First-principles data

Formula	Symmetry	System	Theory	Remark	Result
4H-silicon carbide	-	sodium in an interstitial position (Na_i), at the energy minimum of the migration path	r2SCAN meta-GGA	not checked against measurements	charge-state +1 relaxation volume, Fermi level pinned to the valence band edge 11.4 Å^3; ΔV_rel (q = +1, E_F = E_C) 11.8 Å^3
hafnium dioxide	Pca21, #29	vacancy-silicon pair (Va_O–Si_Hf), lowest-energy structure taken separately for each charge	HSE06 hybrid DFT	not checked against measurements	charge-state +2 relaxation volume, Fermi level pinned to the valence band edge -2.2 Å^3; ΔV_rel (q = +2, E_F = E_C) 0.6 Å^3; rate of change of the formation energy with equibiaxial tensile strain in (001), charge +2, Fermi level at the top of the valence band 43 meV/%; strain coefficient of the formation energy for uniaxial stress along [100], tension positive, charge state q = +2, E_F = VBM -38 meV/%
diamond cubic Si	Fd-3m	interstitial Ge, in its lowest form at each charge	HSE06 hybrid DFT	-	charge-state +2 relaxation volume, Fermi level pinned to the valence band edge 16.5 Å^3; ΔV_rel (q = +2, E_F = E_C) 10.8 Å^3; rate of change of the formation energy with equibiaxial tensile strain in (001), charge +2, Fermi level at the top of the valence band -127 meV/%; strain coefficient of the formation energy for uniaxial stress along [110], tension positive, charge state q = +2, E_F = VBM -59 meV/%